Within r²SCAN+rVV10, TiO2(001) (anatase, initially bare) after HCl adsorption to a surface coverage of 3.1 per square nanometer (1.28 nm^2 surface supercell) (remark: a rebuilt layer, which a real surface needn't reach; from a provisional projection; the starting surface has a lower form) is found to have a mean H-O ICOHP (added H bonded to 1 O) of -9.08 eV and a mean H-O bond order ICOBI (added H bonded to 1 O) of 0.71.